DFT results

1. hexagonal GeO₂, complex of F substituting for O and a Ge monovacancy, charge 0, spin 1/2, about C1 symmetry, nucleus: Ge with 4 O at 1.73 to 1.74 Å, 4.39 Å from the atom with the most spin: DD-PBE0 on HSE06 geometries (remark: the isotropic part lacks core polarization) a_iso(⁷³Ge) 0.78 MHz, ⁷³Ge anisotropic hf coupling A_aniso (A∥ = A_iso + 2A_aniso) -0.01 MHz
2. zinc-blende SiGe, Ir substituting for Si, an ordered alloy, charge 0, spin 1/2, about C3v symmetry, nucleus: Ge with 4 Si at 2.40 to 2.41 Å, 6.13 Å from the atom with the most spin, mean of 3 alike: PBEsol on HSE06 geometries (remark: the isotropic part lacks core polarization) a_iso(⁷³Ge) -13.9 MHz, ⁷³Ge anisotropic hf coupling A_aniso (A∥ = A_iso + 2A_aniso) -0.60 MHz